DFT results

| Crystal | Space group | System | Functional | Remark | Result | experimental value |
|---|---|---|---|---|---|---|
| ordered Sn₀.₅Si₀.₅O₂ | P2₁ | +1.8% shear, axes [100] and [010] | PBEsol | doubtful | harmonic mean of the directional hole effective masses 4.410 m_0 | - |
| tetragonal HfO₂ | - | - | r²SCAN | - | theoretical bandgap 4.8 eV | HfO2 (phase not stated): band gap = 5.5 eV |
| Li₂Sn₂C₃ | R3m | under biaxial strain of +1.6% in the (0001) plane | PBEsol | - | V/N 14 Å³ per atom | - |
| W₃S₅Se | - | free-standing 2D crystal, uniaxial strain εxx = +1.5%, x ∥ shortest lattice vector | PBE | - | CBM effective mass 0.29 m_0 | - |
| ordered GeSe₀.₅Te₀.₅ | Cm | Cm atomic arrangement with 50% mixed pairs | PET-OMat-S (machine-learned potential) | - | total energy with respect to the Cm configuration with 39% unlike-atom pairs -4.868 meV atom⁻¹ | - |
| ordered Sc₀.₈Al₀.₂N | Immm | under biaxial strain of +1.5% in the (001) plane | WC | - | V/N 11 Å³ per atom | - |
| Heusler MnNi₂Sn | Fm-3m | - | TPSS | - | theoretical bandgap 0.0 eV | - |
| ordered Al₂Hf₀.₅Ti₀.₅O₅ | Amm2 | under biaxial strain of -2.4% in the (001) plane | LAK | - | harmonic mean of the directional hole effective masses 0.999 m_0 | - |
| ordered Mg₀.₅Cd₀.₅F₂ | Cmmm | under biaxial strain of -1.5% in the (010) plane | PBEsol | - | lowest q = 0 optical phonon frequency ν_opt (minus sign if imaginary) -51.53 cm^-1 | - |
| ordered Ga₀.₅Al₀.₅P₀.₂₅Sb₀.₇₅ | Pm | under biaxial strain of +1.5% in the (001) plane | PBEsol | - | lowest q = 0 optical phonon frequency ν_opt (minus sign if imaginary) 42.94 cm^-1 | - |
| Cd₆SSe₃Te₂ | C2/m | - | r²SCAN | - | mass density 6.769 g/cm^3; mean nearest-neighbour distance 2.799 Å; a 17.99 Å; length of lattice vector b 4.076 Å; lattice constant c 8.234 Å; β angle of the conventional unit cell 103.0 deg | - |
| ordered Ga₁.₅Al₀.₅AsBi | Pm | under biaxial strain of +1% in the (001) plane | PBEsol | - | electronic density of states near the Fermi level (within about 0.2 eV) 0.085 states/eV per atom | - |
| HgSnSeTe | P4/mmm | - | PET-MAD-S 1.6 (machine-learned potential) | - | lowest q = 0 optical phonon frequency ν_opt (minus sign if imaginary) -75.33 cm^-1 | - |
| SnPtS₄ | P-3m1 | - | r2SCAN+rVV10 | without LO-TO splitting | top zone-centre optical mode 363 cm^-1 | - |
| L21 VCo₂Si | - | - | LDA | - | magnetic moment 0.5 μ_B/atom | - |
| GaAlSb2 | P3m1 | - | GW (G0W0 from PBE) | - | theoretical bandgap 0.8 eV | - |